DFT results

r2SCAN predicts that a Cd substitutional on In (site 3 of 4) in yttrium scandium indium nitride Y$_3$ScIn$_4$N$_8$ in Cm (1/8 substitution) has a lattice constant a of 21.85 Å, a lattice constant b of 3.370 Å, a lattice constant c of 5.792 Å, a mean distance from the doped site to its 6 nearest neighbours of 2.447 Å and a change in volume per atom of 0.328 %.
HSE06 predicts that the (010) surface of Na5Cl4Br in C2/m (6.0 Å film) has an electron affinity of 1.8 eV.
SOGGA gives a Se substitutional on As (next to 1 Ca, 3 Y and 2 Zr) in calcium yttrium zirconium arsenide CaY$_2$ZrAs$_4$ in P2/m (1/16 substitution) (remark: doubtful: it includes the strain energy of another functional's geometry) a substitution energy of -1.1 eV.
PBEsol gives a slab cut parallel to the (010) plane of ytterbium fluoride YbF$_3$ (approximately 10 Å thick, with H on the outermost F sites) a work function of 6.4 eV.
Experiment gives La2O3 (P-3m1) an electron affinity of 1.9 eV. r2SCAN predicts that a (10$\bar{1}$1) slab of hexagonal La$_2$O$_3$ in P$\bar{3}$m1 (t$_{film}$ = 11.8 Å) has an electron affinity of 0.9 eV.
SOGGA gives a neutral Al antisite on the La site in intermetallic MgLaCoAl$_2$ in P4/mmm (30-atom supercell) a density of states within about 0.4 eV of the Fermi level of 0.496 states/eV per atom.
r2SCAN gives the (010) surface of MgY3Pd2CuAl2 in Amm2 (18.5 Å film) a mean distance to the nearest neighbour of 2.739 Å, a distance between the film's outermost nuclei of 17.23 Å and a shortest distance between two atoms of 2.557 Å.
PBEsol gives a slab cut parallel to the (10$\bar{1}$0) plane of hafnium tin germanide Hf$_6$Sn$_2$Ge (thickness ≈ 13 Å, indices referred to the ordered cell, In substituted for the outermost Sn) a density of states within about 0.2 eV of the Fermi level of 1.024 states/eV per atom.
PBEsol predicts that intermetallic FeCoPt$_2$ in I4/mmm (remark: without LO-TO splitting) has a top optical phonon of 258 cm-1.
BEEF-vdW predicts that a neutral Sn antisite on the Ge site (site 1 of 2) in ordered Y$_4$Ge$_{2.5}$Sn$_{0.5}$ in I$\bar{4}$ (28-atom simulation cell, with respect to the elemental phases) (remark: doubtful: it includes the strain energy of another functional's geometry) has a defect formation energy of 0.5 eV.
r2SCAN+rVV10 predicts that a (110) slab of intermetallic TaW$_4$Ir$_5$ in P4/mmm (t$_{film}$ = 5.9 Å) has a density of states within about 0.2 eV of the Fermi level of 0.884 states/eV per atom.
r2SCAN predicts that ordered BaPb$_3$Se$_{2.5}$S$_{1.5}$ in I4/mmm has a hole mass (harmonic mean over directions) of 0.175 m_e.